Q: What does harmonic transition-state theory on optB88-vdW//rev-vdW-DF2 give for decomposition of surface-bound Mo(cyclo-CCHCHCHCH)(CO)2(NO) to adsorbed Mo(CO)2(NO) and adsorbed cyclo-CCHCHCHCH on molybdenum (110) (remark: the same calculation in rev-vdW-DF2 missed its lab check on barriers; the barrier may be far too high, as the path may not begin at the reactant's lowest pose; DFT didn't follow the whole path)?
A: The 300 °C reverse rate constant per site at unit coverages, log10(k/s⁻¹) is -7.7.

Task: estimate the PBEsol on r2SCAN+rVV10 geometries result for a free-standing (111) slab of polar orthorhombic (Pca21) ZrO2 with 5 cation layers (unpassivated film, in-plane lattice biaxially strained by +1.5%, c is the polar axis) (remark: not checked against measurements; includes the effect of the field from its faces' net charge).
Answer: slab excess energy over the equally strained bulk, divided by the combined area of both faces 1.313 J/m^2 and formation energy from unstrained monoclinic (P21/c) bulk 459.6 meV per cation